According to DFT-r2SCAN, Ni8Si [No. 139] has a shear modulus of 99 GPa and a Young's modulus of 259 GPa. At the r2SCAN, Reuss's bound at 300 K level, CaFe2O4-type SrY2O4 shows a Reuss bulk modulus at 300 K by r2SCAN of 115.4 GPa. According to r2SCAN with spin-orbit coupling, HgCd4S5 [No. 160] has a spin splitting at the valence edge in r2SCAN of 5 meV, a linear coefficient of the valence edge's spin splitting in r2SCAN of 0.34 eV Å, a share of Rashba's pattern in the valence edge's spins in r2SCAN of 0.00 %, a spin splitting at the conduction edge in r2SCAN of 0.000 meV and a linear coefficient of the conduction edge's spin splitting in r2SCAN of 0.11 eV Å. At the DFT-r2SCAN level, YCo3Ni2 [No. 191] shows a net magnetic moment of 0.97 μB/atom. According to the study of a defect in DD-RSH-CAM (with r2SCAN+rVV10's lattice and size correction), P_Se in 2H β-GaSe has a defect's acceptor level by DD-RSH-CAM, above the valence-band top of 0.52 eV and a defect's deepest level by DD-RSH-CAM, from the nearer band edge of 0.52 eV. According to G₀W₀@r2SCAN (with r2SCAN's spin-orbit coupling added), YAgTe2 [P-421m] has a calculated excess of the least direct gap over the band gap by G0W0 with spin-orbit coupling of 0.04 eV. According to r2SCAN+U, Sr16Ni15OsO48 [Cm] has a volume of 12.2 Å³/atom. According to DD-RSH-CAM with spin-orbit coupling, Bi2O2Se [No. 139] has a calculated band gap of 0.86 eV. According to DFT-HSE06, ZrW2O8 [No. 198] has a formation energy of -2.52 eV/atom. At the r2SCAN+rVV10 level, Gd2W4O15 [No. 14] (remark: the magnetic order is undecided) shows a largest atomic moment of 6.86 μB, a magnetisation of 0.00 T and a lead of parallel spins over the best other order of 0.0 meV per magnetic atom. According to r2SCAN+rVV10, full-Heusler ScNi2In has a density of 7.73 g/cm³, an energy above competing phases of 5 meV/atom, a cohesive energy of 4.64 eV/atom and a states at Fermi level of 0.58 per eV per atom. At the DFT-r2SCAN level, Ta3Ag2N [No. 213] shows a bulk modulus of 223 GPa. At the DFT-r2SCAN level, α-Ti [No. 194] shows an elongation of the equilibrium shape of 1.06, a flatness of the equilibrium shape of 1, a share of the equilibrium shape on its main form of face of 28 %, a mean surface energy of the equilibrium shape of 2.132 J/m², a formation energy of a 5 nm particle of 0.301 eV per atom and a sphericity of the equilibrium shape of 0.97. As measured, Ti (P63/mmc) has a mean surface energy of 1.7 J/m². According to r2SCAN+rVV10, Mg3MoO6 [No. 146] has a density of 4.24 g/cm³, an energy above competing phases of 43 meV/atom and a cohesive energy of 5.54 eV/atom. At the DFT-r2SCAN level, V3CSe [No. 63] shows a shear modulus of 79 GPa and a Young's modulus of 189 GPa. According to DD-RSH-CAM with spin-orbit coupling, Cd2SnS4 [No. 121] has a calculated band gap of 3.29 eV.